[PBE] wurtzite GaSb in P63mc, (11-20) surface, 10.8 Å film: electron affinity = 3.60 eV [experiment: GaSb (cubic, F-43m): electron affinity = 4.06 eV (300 K)]